With r2SCAN, we obtain for Hf2ZrScNb4 in Cmm2 (2 + 2 superlattice) a mean Sc–neighbor distance (14 nearest neighbors) of 3.273 Å.